DFT-r2SCAN predicts that an O atom (bonded to 1 In and 2 Ga; 2.99 Å from the defect) at an O vacancy (charge 0; the missing O was bonded to 1 In and 2 Ga; nearest metals Ga at 1.7 Å, In at 1.9 Å, Ga at 2.4 Å, In at 3.3 Å and Ga at 3.4 Å) in a-InGaZnO<sub>4</sub> (cooling rate 3 K/ps) (remark: such values missed their lab check; a learned potential made the glass) has a quadrupole coupling C_Q of ¹⁷O of 4.77 MHz and a field-gradient asymmetry η of 0.26.